Simulation summary

At the PBEsol level, Pt2CuAl6 [P-3m1] shows a heat of formation of -0.64 eV atom⁻¹.

According to HSE06, Ca2AuP [Fm-3m] (on the lattice of Ba2AuP) has a computed energy band gap of 0.37 eV.

According to r2SCAN, TlNiF6 [R-3] has a ρ_calc of 6.059 g cm⁻³, a ⟨dNN⟩ of 1.899 angstrom, a unit cell dimension c of 14.00 angstrom and an average Ni-site bond length (6 nearest neighbors) of 1.860 angstrom.

At the HSE06 level, KZnP [P6_3/mmc] shows a computed energy band gap of 1.62 eV.